Pb2Nd2ZnW2O12 [R-3]
functional: PBEsol
formation energy from the elements: -2.31 eV/atom

F6RaRb [P-3]
functional: PBEsol
computed energy gap: 0.00 eV